Calculated properties

[r2SCAN+rVV10] Mn2K3S4 (#15): formation energy = -1.26 eV atom⁻¹
[r2SCAN+rVV10] Bi6AuPt (#148): product of resistivity and electron mean free path along the least favourable axis = 17.1 ×10⁻¹⁶ Ω m²
[r²SCAN] GaIr2Mg2 (#127): unscreened Drude plasma energy = 4.10 eV, minimum unscreened plasma energy over polarizations = 2.71 eV, lowest volume plasmon energy E_p = 14.35 eV, interband absorption onset energy = 0.65 eV, opaque-surface solar absorptance α_sol = 49 %, daylight transmittance of a 10 nm film = 21 %
[r²SCAN] CaMg3Zn8 (R3m): unscreened Drude plasma energy = 5.49 eV, minimum unscreened plasma energy over polarizations = 5.40 eV, lowest volume plasmon energy E_p = 11.80 eV, LSPR quality factor −ε′/ε″ (λ = 633 nm) = 0.74, opaque-surface solar absorptance α_sol = 22 %, daylight transmittance of a 10 nm film = 14 %
[r2SCAN+rVV10] BaY5Bi6 (C2/m): nearest-neighbour bond length d(Y–Bi) = 3.08 Å, nearest-neighbour bond length d(Ba–Bi) = 3.35 Å
[r²SCAN] ZrSc2YS4 (#10): CIE 1976 lightness = 89, CIELAB a* (+ red, − green) = -2, color parameter b* = 23, colour coordinate C* (CIELAB) = 23
[r²SCAN] SrBa3Si2 (#26): avg. Bader vol. (Ba) = 32.2 Å^3, avg. Bader vol. (Sr) = 25.3 Å^3, avg. Bader vol. (Si) = 51.5 Å^3
[r2SCAN+rVV10] Ba4Si2Te5Se3 (#1): elastic constant C11 = 57.0 GPa, elastic constant C12 = 16.4 GPa, elastic constant C13 = 17.1 GPa, elastic constant C22 = 47.7 GPa, elastic constant C23 = 21.7 GPa, elastic constant C33 = 50.5 GPa
[r²SCAN] BaScO(AsO4) (C2/c): avg. Bader vol. (Ba) = 23.5 Å^3, avg. Bader vol. (Sc) = 8.8 Å^3, avg. Bader vol. (As) = 7.8 Å^3, avg. Bader vol. (O) = 15.6 Å^3
[r²SCAN] Mn3Sm2Sb4S12 (#2): max. spin moment in a sphere (excl. 4f moments) = 4.24 μ_B
[r²SCAN] InPd3La2Ge4 (#115) (remark: metallic, and in good metals electrons carry most of the heat): bulk-to-shear modulus ratio = 2.70, longitudinal wave speed c_L = 4.34 km/s, v_t = 2.16 km/s, Debye-averaged speed of sound = 2.42 km/s, Θ_D = 264 K, theoretical minimum κ_L = 0.65 W/(m K)
[r²SCAN] NbFeRbS3 (#11): avg. Bader vol. (Rb) = 26.4 Å^3, avg. Bader vol. (Fe) = 11.7 Å^3, avg. Bader vol. (Nb) = 12.8 Å^3, avg. Bader vol. (S) = 26.5 Å^3
[r²SCAN] SnGa3Ru4 (#123), 119Sn Mössbauer spectrum: Sn Mössbauer isomer shift with respect to CaSnO3 or SnO2 = 1.16 mm/s, QS(Sn) = -0.02 mm/s, main component V_zz of the EFG tensor at Sn = 0.27 ×10²¹ V/m², quadrupole asymmetry parameter for tin = 0.00
[r²SCAN] CrGeAsO (#26): volume per atom = 16.6 Å³/atom
[r2SCAN+U shifted to the HSE06 gap] LiFeP2O7 (lithium iron(III) pyrophosphate) (#4): photon energy at which the direct absorption coefficient reaches 1 μm⁻¹ = 4.17 eV, calculated energy difference ΔE (absorption onset minus band gap) = 0.00 eV, photon energy at which the direct absorption coefficient reaches 10 μm⁻¹ = 4.22 eV, direct-transition absorption coefficient α(589 nm) = 0.00 per μm, ideal solar cell efficiency for a 0.5 μm thick absorber with direct absorption only = 0.0 %
[r2SCAN+rVV10] Cs2BaHgBr6 (P21/c): 5p orbital population per Cs atom (occupied states) = 6.0, occupied Cs 5p band center relative to the valence band maximum = -6.53 eV, 5p orbital population per Ba atom (occupied states) = 6.0, occupied Ba 5p band center relative to the valence band maximum = -11.16 eV, 5d orbital population per Hg atom (occupied states) = 10, occupied Hg 5d band center relative to the valence band maximum = -5.22 eV